{"formula": "HgZn2Te3", "sg": "#9", "case": "(101) slab, Te termination above HgZn2Te, from the bulk band edges", "xc": "r2SCAN+rVV10", "electron affinity [eV]": 4.3}
{"formula": "K2PdBr4 (dipotassium tetrabromopalladate)", "sg": "#123", "case": "(111) slab, Br termination above K2PdBr2, from the bulk band edges", "xc": "r2SCAN+rVV10", "electron affinity [eV]": 4.8}